Y5S7 (C2/m): theory against experiment

Density
- measured: 4.18 g/cm³ (X-ray)
- measured: 4.1 g/cm³
- calculated, r2SCAN+rVV10: 4.08 g/cm³
- calculated, DFT-r2SCAN: 4.04 g/cm³